Crystal	Space group	Theory	Shear modulus (VRH average) [GPa]	Young's modulus (Voigt–Reuss–Hill average) [GPa]	C11 [GPa]	C12 [GPa]	C13 [GPa]	C33 [GPa]
La3Au4	R-3	SevenNet-0 (machine-learned potential)	15.00	41.88	89.26	60.04	56.37	80.13